Calculated properties

KRbRuO2Cl4 [I-4m2]
functional: r²SCAN
remark: doubtful: the cell and its end members may not have kept one structure
energy of mixing from Rb2RuO2Cl4 and K2RuO2Cl4 in the I4/mmm structure: 2.804 meV/atom